- tetragonal FeSrCO2 (P4/mmm), uniaxial [001] strain of -1.5%: GGA-PBEsol mean lateral strain ε_lat 0.284 %
- β-manganese(IV) oxide (P4_2/mnm), uniaxial [110] strain of +1.5%: GGA-PBEsol mean lateral strain ε_lat -0.235 %
- hexagonal Fe2SbTe (P-6m2), uniaxial [0001] strain of -1.6%: GGA-PBEsol mean lateral strain ε_lat 0.503 %
- tetragonal Bi2YO4Cl (P4/mmm), uniaxial [001] strain of +0.75%: GGA-PBE mean lateral strain ε_lat -0.073 %
- B8 FeO (P63/mmc), +4.5% uniaxial strain along [11-20]: GGA-PBE mean lateral strain ε_lat -1.460 %
- trigonal SnPtS4 (tin platinum sulfide) (P3m1), uniaxial [11-20] strain of -1.6%: PBE+D3(BJ) mean lateral strain ε_lat 0.516 %
- Hf2WMo3N6 (P3m1), -0.8% uniaxial strain along [0001]: r²SCAN mean lateral strain ε_lat 0.267 %
- hexagonal BP (boron monophosphide) (P6_3/mmc), uniaxial [1-100] strain of +0.5%: rev-vdW-DF2 mean lateral strain ε_lat -0.072 %
- Al2GaP2As (P3m1), +1% uniaxial strain along [11-20]: GGA-PBE mean lateral strain ε_lat -0.238 %
- Co2HfSi2 (I4/mmm), +2.4% uniaxial strain along [001]: GGA-PBEsol mean lateral strain ε_lat -0.652 %
- LaIr3Ge2 (P6/mmm), +3% uniaxial strain along [1-100]: GGA-PBEsol mean lateral strain ε_lat -0.657 %
- W7Mo (P-4m2), +1.5% uniaxial strain along [110]: r²SCAN mean lateral strain ε_lat -0.493 %
- hexagonal TiMoN2 (titanium molybdenum nitride) (P-6m2), uniaxial [1-100] strain of +2.4%: GGA-PBE mean lateral strain ε_lat -0.611 %
- CaMg2Bi2 (P-3m1), -1.5% uniaxial strain along [11-20]: GGA-PBEsol mean lateral strain ε_lat 0.414 %
- tetragonal Ba2VNbO6 (barium vanadium niobium oxide) (P4/mmm), uniaxial [001] strain of +0.75%: GGA-PBEsol mean lateral strain ε_lat -0.161 %
- hexagonal TiSiO4 (titanium orthosilicate) (P-6m2), uniaxial [1-100] strain of +3%: LDA mean lateral strain ε_lat -1.207 %